[r²SCAN] ordered Co2Hf0.5Zr0.5SiGe (Amm2, orthorhombic) (remark: doubtful: it includes the strain energy of another functional's geometry): energy of mixing from Co4HfZrSi4 and Co4HfZrGe4 in the Cmmm structure = 1.099 meV/atom